Calculated properties

4H-SiC in P63mc, Mg on Si's site next to vanadium (V, which isn't a vacancy) on Si's site, 4H polytype, charge -2, spin 1/2, on the quasi-cubic site of Si and the quasi-cubic site of Si, about C1 symmetry by r2SCAN on HSE06 geometries => summed spin population Σρ(C) -0.07 electrons, summed spin population Σρ(Mg) 0.00 electrons, summed spin population Σρ(Si) 0.08 electrons, summed spin population Σρ(V) 1.00 electrons